Simulation summary

| formula | space group | system | method | result |
|---|---|---|---|---|
| Cu1 Sn2 | #62 | - | DFT (PBEsol) | mean atomic volume 21 A^3/atom |
| TaSe2 (tantalum(IV) selenide) | #64 | - | rev-vdW-DF2 | mean density of states in a window of roughly ±0.4 eV centred on EF 0.689 states/eV per atom |
| Ag4CuIn | P4/mmm | neutral Cu vacancy, 24-atom cell, from the pure elements | DFT (PBEsol) | defect formation enthalpy ΔHf 0.5 eV |
| SrTiO3 (strontium titanium trioxide) | #11 | (010)-oriented surface, d_slab = 7.7 Å | r2SCAN meta-GGA | surface energy 0.8 J/m^2 |
| C2 In1 Sn1 Y4 | #187 | (11-20)-oriented surface, d_slab = 3.6 Å | DFT (PBEsol) | mean density of states in a window of roughly ±0.2 eV centred on EF 0.456 states/eV per atom |
| MnAsSe4 | - | neutral Mn vacancy in a sheet, 36-atom cell | DFT-LDA | mean density of states in a window of roughly ±0.4 eV centred on EF 0.545 states/eV per atom; spin polarization near the Fermi level 2.20 %; total magnetization of the cell 9.704 μ_B; maximum spin magnetic moment on a single atom 2.698 μ_B |
| La1 O7 Si2 Y1 | #5 | - | r2SCAN meta-GGA | CBM effective mass 0.60 m₀ |
| Mo1 Nb1 Pt4 | #47 | - | DFT (PBEsol) | mean atomic volume 15 A^3/atom |